crystal; symmetry; case; theory; remark; result
CoNi2Ga; P4/mmm; -; MACE-MPA-0 (machine-learned potential); -; bulk modulus B0 168 GPa
Cd2AlAsN4; Pmn21; -; r²SCAN; doubtful; "average high-frequency dielectric constant 5.813; isotropically averaged refractive index n(λ → ∞) 2.411"
Cu4Si; I4/m; +2.25% uniaxial strain along [001]; HISS; -; "DOS within ~0.2 eV of EF 0.180 states/eV per atom; strain energy 2.311 meV/atom; stress along the uniaxial loading direction (positive for tension) 2.632 GPa"
Ti2Ru; P-3m1; -; r²SCAN; -; cell volume per atom 15.2 Å3/atom
Ni2AuAl; P4/mmm; -; HISS; -; lowest zone-center optical phonon frequency (negative if imaginary) 129.9 1/cm
TiMnAlGa; I4/mmm; -; optB88-vdW; doubtful: it includes the strain energy of another functional's geometry; ΔEf -0.29 eV/atom
Li2AlInSeS3; P1; -; PET-OMat-S (machine-learned potential); -; "VRH shear modulus G 19.31 GPa; VRH-averaged elastic modulus E 49.70 GPa; largest normal-mode wavenumber at the simulation cell's Brillouin-zone center 413.2 1/cm; formation energy referenced to the C2 phases of Li2Al2SeS3 and Li2In2SeS3 -0.854 meV/atom; VRH Poisson's ratio 0.287; longitudinal sound velocity vl (polycrystalline) 4.604 km/s"
HfScZn2; Fm-3m; -; r²SCAN; -; intrinsic resistivity at 300 K 34.9 μΩ cm